Computed values

1. copper (Cu) [Fm-3m, No. 225], type-B ledge (close-packed, with a triangular microfacet as its riser) on the (111)-oriented surface, unreconstructed monatomic step, vicinal (221) surface, terrace width 7.3 Å, Cu atom with coordination number 11 (cutoff 3.03 Å): DFT-PBEsol atomic shift from the bulk-truncated position perpendicular to the vicinal plane (positive toward the vacuum) 0.02 angstrom, average bond length change relative to bulk -0.3 %, occupied d-band center relative to the Fermi level -2.83 eV
2. amorphous SiO2 film surface with an areal OH density of 4.1/nm², reaction OH* + CF3C2H4SH → C3H4F3S* + H2O, at a gas pressure of 10 Pa, in a 1.45 nm² simulation cell: transition-state theory on r2SCAN+rVV10 (remark: this method missed its lab check on sticking probabilities; an unconfirmed saddle; one patch of a glass that a learned potential made; the slab has a lower form; with estimated vibrations) Arrhenius activation energy of the reaction from the adsorbed state at 250 °C 1.46 eV, log10 of the first-order pre-exponential factor for reaction of the adsorbed species in s⁻¹ at 250 °C 12.0, log10 of the surface reaction rate constant relative to the adsorbed state, k in s⁻¹, T = 250 °C -2.1, log10(k_rev/s⁻¹) at 250 °C 8.5, log10 γ (γ = reaction probability per collision) at 250 °C -12.7
3. additional O atom in a-Ru70Ta30, in one cell, at the highest saddle of the easiest endless path, with nearby atoms Ru 1.99, Ru 2.03, Ru 2.04, Ta 2.16, Ta 2.65 Å away, without zero-point energy: DFT-r2SCAN (remark: not checked against measurements; a most stable site has a host atom moved to another place, and a lower one may have been missed; for H in metallic glasses such barriers are mostly above the measured ones; a learned potential made the glass) diffusion activation energy 2.18 eV
4. amorphous Si3N4 with 4.3 NH2 and 4.3 NH per nm², etch step (*N)3Si(NH2) + H2O(g) → (*N)3Si(OH) + NH3(g) (H2O replacing NH2), at the Si that starts bonded to N at 1.73, N at 1.73, N at 1.79 and N at 1.79 Å, whose 1.73 Å bond breaks, 1.16 nm² cell: HSE06-D3(BJ)//r2SCAN+rVV10 (remark: not checked against measurements; its edge-sharing tetrahedra may be unusually reactive; one patch of a glass that a learned potential made; one site of one small amorphous model; the surface is metastable, as it has a lower form) ΔE (separated reactants → separated products) -0.50 eV, energy of the adsorbed products relative to the separated reactants -0.84 eV, desorption energy of the gas-phase product 0.34 eV
5. polar orthorhombic (Pca21) ZrO2 with Mg on 3.12% of the cation sites and compensating vacancies on 1.56% of the O sites, (111) film at +2% biaxial strain, one quasi-random Zr31MgO63 cell, lowest unconstrained path found for polarization reversal in 32 formula units: r2SCAN+rVV10 saddle-point volume per cation site 34.33 Å3, calculated E_gap (at the transition state) 4.4 eV
6. surface-bound CH3CHCH2 on PtSi (011) in the b < a < c axis setting, Si-terminated: detailed balance with unit sticking on rev-vdW-DF2 (remark: this method missed its lab check on binding energies) log₁₀ of the desorption rate coefficient in s⁻¹ at 200 °C 0.3, log₁₀ of the desorption rate coefficient in s⁻¹ at 300 °C 3.3, log₁₀ of the desorption rate coefficient in s⁻¹ at 400 °C 5.4
7. isolated neutral Si–Xe diatomic system, lowest-energy electronic solution found: scalar-relativistic r2SCAN highest occupied one-electron energy level at an internuclear separation of 2 Å -4.02 eV, highest occupied one-electron energy level at an internuclear separation of 2.2 Å -4.13 eV, highest occupied one-electron energy level at an internuclear separation of 2.4 Å -4.23 eV, highest occupied one-electron energy level at an internuclear separation of 2.6 Å -4.33 eV, highest occupied one-electron energy level at an internuclear separation of 2.8 Å -4.42 eV
8. monoclinic (P21/c) ZrO2 with Ca on 6.25% of the cation sites and compensating vacancies on 3.12% of the O sites, clamped to the polar phase's (001) plane at -2% biaxial strain, in its own lowest orientation, one quasi-random Zr30Ca2O62 cell: r2SCAN+rVV10 (remark: not checked against measurements; the monoclinic phase is strongly distorted) pseudocubic lattice parameter, shortest axis 4.989 angstrom, bpc (apc ≤ bpc ≤ cpc) 5.116 angstrom, max(apc, bpc, cpc) 5.431 angstrom
9. aqueous cleavage of the Si-O bond of Si(OPO(OH)2)(OSiH3)2-OSiH3 (a cluster model of SiO2) by HF, with 3 extra explicit water molecules and 1 M etchant, via an associative route: B3LYP-D4/C-PCM (remark: this method missed its lab check) free energy difference at 25 °C between the two points that fix the ωB97M-V barrier (upper minus lower) 50.3 kJ/mol
10. dissociation of SiHN(C(CH3)(NCH3))(CH3)* into SiN(C(CH3)(NCH3))(CH3)* and H* on Co/Si-terminated CoSi(100): harmonic transition-state theory on rev-vdW-DF2 (remark: this method missed its lab check on barriers) 200 °C forward rate constant, log10(k/s⁻¹) 10.7, 300 °C forward rate constant, log10(k/s⁻¹) 11.2, 400 °C forward rate constant, log10(k/s⁻¹) 11.6, log10 of the backward rate constant in site⁻¹ s⁻¹ at 300 °C and unit coverages 13.0
11. intrinsic SF on (111) in a disordered face-centred cubic Ag0.75Pd0.25 alloy, solute atoms not allowed to segregate: RPBE on r2SCAN geometries (remark: the same calculation in r2SCAN missed its lab check) excess energy of the fault per unit area 22.5 mJ/m²
12. the aqueous cleavage of the Si-N bond of Si(OSiH3)2(OH)-NHSiH3 (a cluster model of silicon oxynitride) by HF, 3 further explicit waters, etchant at 1 mol/L, associative path: LC-ωPBE-D3(BJ)/SMD//B3LYP-D4 (remark: this method missed its lab check) complexation free energy at 25 °C (reactant complex minus separated reactants) 26.1 kJ/mol, Gibbs free energy of the first transition state (Si-F bond formation and H transfer) relative to the separated reactants at 25 °C 56.2 kJ/mol, Gibbs free energy at 25 °C of adduct intermediate Int1 referenced to the infinitely separated reactants 49.1 kJ/mol, ΔG(IM2) relative to isolated reactants (adduct, T = 25 °C) 0.5 kJ/mol, Gibbs free energy of TS3 (Si-N bond cleavage) relative to the separated reactants at 25 °C 9.7 kJ/mol, ΔG of the product complex vs. separated reactants (25 °C) -16.4 kJ/mol